First-principles data

## K3Mg2PdF9 in P-3m1
r²SCAN results
calculated direct band gap: 2.47 eV

## Ba3In2TeO9 in P-3m1
r²SCAN results
G: 74.6 GPa
E: 188 GPa
Poisson's ratio σ: 0.26
density: 6.96 g/cm^3
bulk modulus B: 133 GPa
elastic anisotropy (universal index): 0.04

## C8H12I2N4Se2 in P-1
HSE06 results
calculated direct band gap: 3.05 eV
calculated band gap with SOC: 2.81 eV
calculated min. direct gap (incl. SOC): 2.89 eV

## Fr2HgF4 in I4/mmm
r²SCAN results
EFG V_zz (Fr): -4.84 ×10²¹ V/m²
quadrupole asymmetry parameter for francium: 0.00

## Hf3Pd2Zn7 in R-3m
r²SCAN results
magnetisation μ_0M: 0.13 T
spin polarization ratio at the Fermi level: -1 %

## PdRhF6 in R-3
r²SCAN results
per-atom electron population of the occupied Pd(4d) states: 8.0
DOS-weighted average of E − E_VBM over occupied Pd 4d states: -3.01 eV
per-atom electron population of the occupied Rh(4d) states: 6.9
DOS-weighted average of E − E_VBM over occupied Rh 4d states: -2.57 eV
per-atom electron population of the occupied F(2p) states: 5.5
DOS-weighted average of E − E_VBM over occupied F 2p states: -4.68 eV

## YHf2N3 in P-3m1
r²SCAN results
remark: metallic, and in good metals electrons carry most of the heat
electronic contribution to the thermal conductivity at room temperature (Wiedemann–Franz law): 48 W/(m K)
K/G: 1.42
longitudinal elastic wave velocity (v_l): 6.55 km/s
transverse elastic wave velocity v_t: 3.95 km/s
mean sound velocity v_m: 4.37 km/s
characteristic Debye temperature Θ: 561 K
minimum lattice contribution to the thermal conductivity: 1.5 W/(m K)

## Sr2MnS3 in Pnma
r²SCAN results
EFG V_zz (Mn): -0.66 ×10²¹ V/m²
quadrupole asymmetry parameter for manganese: 0.91
Mn quadrupolar coupling constant C_Q (absolute value): 5.29 MHz
highest nuclear quadrupole resonance frequency of manganese: 1.42 MHz

## Ca2Ir2Ga in C2/c
r²SCAN results
CIE 1976 lightness: 73
a* coordinate in CIELAB color space: 0.00
yellowness (b*): 0.00
C* (CIELAB color): 1

## HfZr2Co2 in P4/mbm
r²SCAN results
heat of formation: -0.13 eV/atom

## Ca2AgBi in P4/mmm
r2SCAN+rVV10 results
D(E_F) with spin-orbit interaction: 0.30 per eV per atom

## TaMnRhPt in Pmmm
r²SCAN results
D(E_F) with spin-orbit interaction: 0.51 per eV per atom
cohesive energy E_c including the spin-orbit interaction: 5.89 eV/atom